DFT results

formula; symmetry; system; method; remark; total magnetic moment per cell [μB]; max. atomic spin moment m_s [μB]
tetragonal Nb₂Ir₉Rh; P4/mmm, tetragonal; cobalt on the rhodium site (CoRh), 1/4 substitution; PBEsol; doubtful; 2.283; 1.756